compound & theory & remark & result \\
\hline
Si$_{2}$CN$_{4}$(100)/PbSe(110) interface & r²SCAN+rVV10 with HSE06 band edges & - & valence-band edge of Si$_{2}$CN$_{4}$ above that of PbSe -2.02 eV; conduction-band edge of Si$_{2}$CN$_{4}$ above that of PbSe 3.44 eV \\
P6222 TaGe2(10-10) on F-43m GaP(110) & r²SCAN+rVV10 & this method failed a lab check: work of separation & interfacial work of separation 1.81 J/m2 \\
TiN(100)/CuCrO$_{2}$(1-102) interface & r²SCAN+rVV10 & - & smallest cross-interface atomic separation 2.04 angstrom; dipole-induced potential shift at the interface -0.607 eV \\
Pt(111)/Cu(110) interface, coincidence cell 4 & r²SCAN+rVV10 & - & interfacial work of separation 4.10 J/m2; smallest cross-interface atomic separation 2.46 angstrom; CPD 1.19 eV \\